1. amorphous InGaZnO4, O atom (bonded to 2 In and 1 Ga; 1.80 Å from the defect) at interstitial H (charge +1; as a hydroxyl; nearest metals In at 2.5 Å, In at 2.7 Å, In at 2.7 Å, Ga at 2.7 Å and Ga at 2.8 Å): r2SCAN meta-GGA (remark: not checked against measurements; a learned potential made the glass; without the cell's charged background, about 0.2 eV higher per unit of positive charge; with the core hole its sign may differ) O 1s binding energy shift without final-state effects, relative to the O average in the defect-free film 0.28 eV, defect-induced initial-state shift in the O 1s binding energy of the same atom 0.25 eV
2. amorphous SiO2 with 4.1 OH per nm², band of the bend of OH bonded to Si (mixed with the Si-O stretch of OH bonded to Si; motion of the slab's own bonds; the 4th highest in wavenumber of 4 such; one mode per cell) at the reacting site before the step O-H* + SiMe3(NMe2) → O-SiMe2(NMe2)* + CH4, 1.5 nm² cell: DFT (PBEsol) (remark: not checked against measurements; one small patch, and a learned potential made the glass; less sure, as it couples to atoms that were held) per-cell infrared absorption intensity for light polarized normal to the surface 14 km/mol